Within r2SCAN+rVV10, Rb2BiPb3 [R-3m] (remark: doubtful) is found to have a density of states within about 0.2 eV of the Fermi level of 0.494 states/eV per atom.
Within optB88-vdW, Ni3Cu3Sn2 [Amm2] (-0.75% biaxial strain in the (001) plane) is found to have a density of states within about 0.2 eV of the Fermi level of 0.512 states/eV per atom.
Within SCAN, TaNb2W4Al [P4/mmm] (+3.6% biaxial strain in the (110) plane, other dimensions held) is found to have a density of states within about 0.2 eV of the Fermi level of 0.871 states/eV per atom.
Within GGA-PBE, PtPdAu6 [P4/mmm] (-1.2% biaxial strain in the (001) plane) is found to have a density of states within about 0.2 eV of the Fermi level of 0.427 states/eV per atom and a mean in-plane stress, positive in tension of -1.015 GPa.